{"formula": "K2ReF7", "sg": "C2/c", "xc": "r2SCAN shifted to the HSE06 gap", "refractive index at 589 nm (along a)": 1.51, "refractive index at 589 nm (along b)": 1.55, "refractive index at 589 nm (perpendicular to the ab plane)": 1.55}